Calculated properties

[DFT-HSE06] diamond cubic Si (Fd-3m), Se on Si's site next to interstitial O, net spin 1 μB at charge +1 and 0 μB at charge 0 (remark: such energies were too low in their lab check): vertical emission energy if radiative (electron capture at charge +1) = 0.16 eV, vertical photoionization energy (electron release from charge 0) = 0.21 eV, vertical emission energy if radiative (hole capture at charge 0) = 0.93 eV, vertical photoionization energy (hole release from charge +1) = 0.98 eV
[DFT-r2SCAN] monoclinic HfO2 (P21/c), F at an interstitial site, spin-polarized, total moment 1 μB at charge state 0 and 0 μB at charge state -1, not the lowest-energy structure but a metastable one at charge state -1 (remark: such energies were too low in their lab check): vertical emission energy if radiative (electron capture at charge 0) = 1.88 eV
[DD-r2SCAN] alpha-quartz O2Si (P3221), substitutional Os impurity at the Si site, μ_tot(q = +2) = 2 μB, μ_tot(q = +1) = 1 μB (remark: the spin is unsure; such values missed their lab check): vertical emission energy if radiative (electron capture at charge +2) = 6.82 eV, vertical photoionization energy (electron release from charge +1) = 9.65 eV, vertical emission energy if radiative (hole capture at charge +1) = 0.93 eV, vertical photoionization energy (hole release from charge +2) = 3.76 eV
[DD-r2SCAN] wurtzite GaN (P63mc), Sn on Ga's site next to a vacancy of Ga, net spin 1 μB at charge -1 and 0 μB at charge -2 (remark: such values missed their lab check): vertical emission energy if radiative (electron capture at charge -1) = 0.80 eV, vertical photoionization energy (electron release from charge -2) = 2.09 eV, vertical emission energy if radiative (hole capture at charge -2) = 1.60 eV, vertical photoionization energy (hole release from charge -1) = 2.89 eV
[DD-r2SCAN] beta-N4Si3, Fe at an interstitial site, μ_tot(q = +2) = 4 μB, μ_tot(q = +1) = 3 μB (remark: such values missed their lab check): vertical emission energy if radiative (electron capture at charge +2) = 4.25 eV, vertical photoionization energy (electron release from charge +1) = 5.49 eV, vertical emission energy if radiative (hole capture at charge +1) = 1.46 eV, vertical photoionization energy (hole release from charge +2) = 2.70 eV
[HISS] 4H-CSi (P63mc), W at an interstitial site, μ_tot(q = +3) = 1 μB, μ_tot(q = +2) = 0 μB (remark: such values missed their lab check): vertical emission energy if radiative (electron capture at charge +3) = 2.36 eV, vertical photoionization energy (electron release from charge +2) = 3.25 eV, vertical emission energy if radiative (hole capture at charge +2) = 0.43 eV, vertical photoionization energy (hole release from charge +3) = 1.32 eV